Calculated properties

When delta-Ni2Al3 (No. 164) is calculated with r²SCAN, the line resistivity at 8 nm linewidth and 300 K (square cross-section, r2SCAN) is 17.8 μΩ cm.
We ran HSE06+D3 on RbNdTe4 (No. 125) (remark: 4f levels left out) and found that its calculated direct band gap is 1.42 eV and its calculated E_gap with SO coupling is 0.70 eV.